{"formula": "molybdenum", "sg": "#229", "case": "cleavage along a (100) plane doped with Ru at Mo sites, 2.52 Ru per nm² or 1 per 4 primitive cells of the plane, neutral cell, cut between atomic planes 1.58 Å apart, with Ru on the relaxed surface after cleaving", "xc": "r2SCAN meta-GGA", "remark": "r2SCAN probably overstates the clean faces' magnetism", "Bader charge of Ru [e]": -0.74, "shortest Ru-Mo distance [Å]": 2.565, "height of Ru above the outermost host atom [Å]": -0.09}
{"formula": "TiSi2", "sg": "Cmcm", "case": "Ru migration by the vacancy mechanism, on Ti's site, paired with a vacancy of Ti, axes a < c < b", "xc": "r2SCAN meta-GGA", "Bader charge of Ru (at the transition state) [e]": -1.31, "magnetic moment of Ru (at the transition state) [μB]": 0, "relaxation volume (at the transition state) [Å³]": 11.9, "shortest Ru-Si distance (at the transition state) [Å]": 2.26, "shortest Ru-Ti distance (at the transition state) [Å]": 2.90}
{"formula": "fluorinated monoclinic HfO2(001) surface with 7.6 bridging F atoms per nm²", "case": "Ru atom (bonded to 10 C) of intact adsorbed Ru(EtCp)2, coverage 0.95 per nm²", "xc": "r²SCAN on r²SCAN+rVV10 geometries", "remark": "one of several forms of this termination; the surface is metastable, as it has a lower form", "Bader charge of Ru (ground state) [e]": 0.60, "Bader charge of Ru (with the core hole, counting its charge) [e]": 0.37, "adsorbate's gain of Bader electrons with the core hole (which overstates the charge transfer)": 0.08}
{"formula": "cobalt disilicide", "sg": "#225", "case": "cleavage along a (111) plane doped with Ru at Co sites, fluorite-type structure, 2.05 Ru per nm² or 1 per 4 primitive cells of the plane, neutral cell, cut between atomic planes 1.53 Å apart, with Si outermost on both sides, with Ru on the relaxed surface after cleaving", "xc": "r2SCAN meta-GGA", "Bader charge of Ru [e]": -1.47, "shortest Ru-Si distance [Å]": 2.357, "height of Ru above the outermost host atom [Å]": -0.48}
{"formula": "ditungsten nitride", "sg": "#141", "case": "interstitial Ru diffusion", "xc": "r2SCAN meta-GGA", "Bader charge of Ru (at the transition state) [e]": -0.55, "magnetic moment of Ru (at the transition state) [μB]": 0, "relaxation volume (at the transition state) [Å³]": 25.4, "shortest Ru-W distance (at the transition state) [Å]": 2.21, "shortest Ru-N distance (at the transition state) [Å]": 2.35}